Calculated properties

With r2SCAN meta-GGA, we obtain for SrCu3Hf4O12 [Im-3, No. 204] an electron effective mass of 4.70 m_e.